Calculated properties

| formula | case | functional | remark | highest harmonic vibrational frequency of the defect atoms (host fixed) [cm^-1] | Bader effective charge of that Cl [e] |
|---|---|---|---|---|---|
| chlorine incorporated in place of oxygen in an amorphous In-Ga-O network (In-to-Ga ratio of 1 to 5) | charge +1, as a chloride ion, with Cl bonded to Ga at 2.35 Å, Ga at 2.43 Å, Ga at 2.47 Å | r2SCAN | a learned potential made the glass | 307 | -0.66 |